| Formula | Space group | System | Theory | Remark | Result |
|---|---|---|---|---|---|
| diamond cubic Si | Fd-3m | In on Si's site next to S on Si's site, net spin 0 μB at charge +1 and 1 μB at charge 0 | DD-r2SCAN | - | (+1/0) level relative to the valence band maximum 0.88 eV; donor ionization energy (+1/0) 0.26 eV |
| C | Fd-3m | Cr on C's site, in its lowest form at each charge | DD-r2SCAN | - | acceptor ionization energy (0/−1) 4.34 eV; pressure coefficient of ε(0/-1) − EV 2 meV/GPa; d[EC − ε(0/-1)]/dP 4 meV/GPa |
| sinoite (disilicon dinitride oxide) | - | Ca_Si | DD-RSH-CAM | the host's gap may be too wide | (+1/0) level relative to the valence band maximum 2.15 eV; donor ionization energy (+1/0) 5.98 eV |
| orthorhombic antimony(III) selenide | Pnma | Ge_Se, 4c Wyckoff site, 3 Sb neighbors, mean distance 2.87 Å | DD-RSH-CAM | - | (+4/+2) level relative to the valence band maximum 0.50 eV; (+4/+2) level's depth below the conduction band minimum 0.88 eV; (+2/0) level relative to the valence band maximum 0.62 eV; (+2/0) level's depth below the conduction band minimum 0.75 eV; (0/−2) level relative to the valence band maximum 1.00 eV; (0/−2) level's depth below the conduction band minimum 0.37 eV |
| theta-aluminium oxide | - | nearest-neighbor F_O–F_O pair, lowest-energy configuration for each charge state | r²SCAN | the pair may not be bound; not checked against measurements | (+2/0) level relative to the valence band maximum 4.51 eV; pressure coefficient of ε(+2/0) − EV 8 meV/GPa; d[EC − ε(+2/0)]/dP 36 meV/GPa |
| ZB indium(III) phosphide | - | nearest-neighbor Si_In–P_In pair, lowest-energy configuration for each charge state | DD-r2SCAN | the pair may not be bound | (+3/+2) level relative to the valence band maximum 0.26 eV; pressure coefficient of ε(+3/+2) − EV 5 meV/GPa; d[EC − ε(+3/+2)]/dP 82 meV/GPa |
| Mg3CdTe4 | P-43m | interstitial Zn, an ordered alloy | HSE06 | a lower state may be missing; spin-orbit coupling matters here, and is left out; the host's gap may be too narrow; this method missed its lab check | (+2/0) level relative to the valence band maximum 1.67 eV; (+2/0) level's depth below the conduction band minimum 1.08 eV |
| HfSiO4 | I41/amd | Pb on Hf's site | G0W0 from r2SCAN + r2SCAN relaxation energies | spin-orbit coupling matters here, and is left out; may be too deep; a charge may not be stable; the host's gap may be too narrow; not converged with the cell's size; not checked against measurements | acceptor ionization energy (0/−1) 3.77 eV; (−1/−2) level relative to the valence band maximum 3.81 eV |